DFT results

According to HSE06, intermetallic RePd2Co [I4/mmm, tetragonal] has a calculated band-gap energy of 0.0 eV. At the DD-r2SCANH level, CO2 [P42/mnm] shows a calculated band-gap energy of 11.9 eV. According to HISS, La2Lu2SiGeO [I4mm, tetragonal] has a calculated band-gap energy of 0.0 eV. At the RS-DDH level, ZnGa2S2TeSe [P1] (+1.6% uniaxial strain along [001]) shows a calculated band-gap energy of 2.4 eV. According to HSE06, Ga4Al3P3As4 [Imm2, orthorhombic] has a calculated band-gap energy of 2.0 eV. According to LDA, the magnesium zinc sulfide MgZnS2 [P-4m2, tetragonal] (under biaxial strain of -0.75% in the (001) plane) has a calculated band-gap energy of 2.6 eV. In the lab, unstrained Si (open-framework Si24, Cmcm) shows a band gap of 1.3 eV (quasidirect). According to MS0, open-framework Si (Si24) (+1.6% strain applied along the [001] axis) has a calculated band-gap energy of 1.1 eV. In the lab, unstrained Nb3Si (A15, Pm-3n) shows a band gap of 0 eV (a metal, no gap). At the HSE06 level, A15 Nb3Si [Pm-3n, cubic] (under biaxial strain of -1.5% in the (001) plane) shows a calculated band-gap energy of 0.0 eV.